Simulation summary

Crystal & Space group & Theory & Magnetic moment [μ_B/atom] \\
\hline
KInCl$_3$F & P$\bar{6}$c2 & r2SCAN & 0.00 \\